r2SCAN predicts that interstitial N at the coincidence interface of Al3Sc(111) with N-terminated wurtzite AlN(000-1) (most stable site, one solute atom per 1.16 nm², matched at 4:13 surface cells, rotated by 13.9°, AlN strained by 3.2% and 3.2%) (remark: an idealized interface, with no sites tried inside the AlN) has a shortest N-Al distance from the solute of 1.85 Å, a shortest N-Sc distance from the solute of 2.06 Å, a Bader charge of the N solute of -2.26 e and a Voronoi volume of the N solute of 11.6 Å³.